Calculated properties

## BaLa2O4 [Fd-3m], vanadium at the La position
r2SCAN with HSE06 band edges results
remark: further charges may be stable
no. of unpaired electrons for defect charge -2: 2

## YScTi2Ge2 [P4mm]
r²SCAN results
θCW: 195 K
spin-wave velocity vsw (maximum): 11 km/s

## Fe2As [P4/nmm]
r²SCAN results
chroma C*: 7

## Bi3AsS6 [Cmc2_1]
HSE06 with spin–orbit coupling results
intrinsic thermopower at 600 K with a scattering rate proportional to the density of states: -214 uV/K

## Ce6B2C3Br3 [P2/m]
r²SCAN results
main component Vzz of the EFG tensor at B: -1.59 ×10²¹ V/m²
asymmetry parameter η of the B EFG tensor: 0.14
magnitude of CQ(B): 1.56 MHz
highest ν_NQR(B): 0.784 MHz

## NpAs [Fm-3m]
r²SCAN results
DOS at the Fermi level: 0.13 per eV per atom
bare linear specific-heat coefficient γb: 0.62 mJ/(mol K²)

## a-SiN1.333, C_N, mean over sites
HSE results
remark: this method failed its lab check in oxides; a learned potential made the glass
transition level ε(2+/+) measured from the VBM: 0.10 eV

## Ca3SnTe4 [P4/mmm], hole transport
HSE06 with spin–orbit coupling results
maximum PF/τ at 600 K with a Seebeck coefficient of at least 100 μV/K in magnitude: 16 ×10¹⁰ W/(m K² s)